First-principles data

r2SCAN+rVV10 gives the reaction Al-N + H2 → Al-H + H-N of one molecule with one Al-N bond in Al3O3N in the amorphous state (r(Al–N) = 2.04 Å, one bond selected for low E_TS, attacked Al CN = 1 (O) + 3 (N), leaving N CN = 4 (Al), θ(Al–N–Al) = 107°/110°/112° to this bond) (remark: a learned potential made the glass) a ZPE correction to the energy of the reactant complex (relative to the isolated molecule and pristine glass) of 0.16 eV and a ΔZPE of reaction (vs. free molecule + bare glass) of 0.28 eV.
r2SCAN+rVV10 gives the reaction Ge-S + NH3 → Ge-NH2 + H-S of one molecule with one Ge-S bond in GeS2 in the amorphous state (attack on the Ge of an GeS3 unit at one 2.14 Å bond chosen for a low saddle point, leaving S shared by 2 Ge with a bridging angle of 100°) (remark: a learned potential made the glass) a ZPE correction to the energy of the reactant complex (relative to the isolated molecule and pristine glass) of 0.12 eV.
r2SCAN+rVV10 gives the reaction Si-Si + H2 → Si-H + H-Si of one molecule with one Si-Si bond in Si-rich a-SiN:H with 13 at.% H (Si52N56H16 model) (attack at Si bearing 2 N and 2 Si, leaving Si bearing 1 N and 3 Si at 109°, 112° and 126° to the reacting bond, one 2.6 Å bond chosen for low transition-state energy) (remark: the glass is a bond-switching model) a ZPE correction to the energy of the reactant complex (relative to the isolated molecule and pristine glass) of 0.06 eV and a ΔZPE of reaction (vs. free molecule + bare glass) of 0.20 eV.
r2SCAN+rVV10 predicts that the reaction Si-Si + HCl → Si-Cl + H-Si of one molecule with one Si-Si bond in amorphous SiOₓ with x = 1.75 (modelled as Si40O70) (at one 2.38 Å bond picked as typical, with the attacked Si bonded to 3 O and 1 Si, and the leaving Si to 3 O and 1 Si at angles of 107°, 108° and 118° to the bond) (remark: the glass is a bond-switching model) has a ZPE correction to the energy of the reactant complex (relative to the isolated molecule and pristine glass) of 0.06 eV and a ΔZPE of reaction (vs. free molecule + bare glass) of 0.13 eV.
r2SCAN+rVV10 predicts that the reaction Si-O + H2S → Si-SH + H-O of one molecule with one Si-O bond in borophosphosilicate glass with three B and two P to 14 Si (modelled as Si28B6P4O75) (at one 1.61 Å bond picked as typical, with the attacked Si bonded to 4 O, and the leaving O to 2 Si at an angle of 150° to the bond) (remark: the glass is a bond-switching model) has a ZPE correction to the energy of the reactant complex (relative to the isolated molecule and pristine glass) of 0.06 eV, a zero-point vibrational energy (ZPVE) correction to the saddle-point energy relative to the free molecule and the gas-free glass of 0.07 eV and a ΔZPE of reaction (vs. free molecule + bare glass) of 0.14 eV.
r2SCAN+rVV10 gives the reaction Si-Si + HCl → Si-Cl + H-Si of one molecule with one Si-Si bond in a-SiOₓ (x = 1.5, Si44O66 model) (at a 2.37 Å bond chosen as representative, where the Si under attack is bound to 3 O and 1 Si and the departing Si to 2 O and 2 Si, the latter's back bonds at 99°, 109° and 117° to the bond) (remark: the glass is a bond-switching model) a ZPE correction to the energy of the reactant complex (relative to the isolated molecule and pristine glass) of 0.07 eV and a ΔZPE of reaction (vs. free molecule + bare glass) of 0.10 eV.
r2SCAN+rVV10 predicts that the reaction P-O + HBr → P-Br + H-O of one molecule with one P-O bond in PSG with a 1:8 P:Si atomic ratio (modeled as Si32P4O74) (attack on P in one PO4 unit, breaking a representative 1.56 Å bond to the O that bridges 1 P and 1 Si at 127°) (remark: the glass is a bond-switching model) has a ZPE correction to the energy of the reactant complex (relative to the isolated molecule and pristine glass) of 0.04 eV and a ΔZPE of reaction (vs. free molecule + bare glass) of 0.13 eV.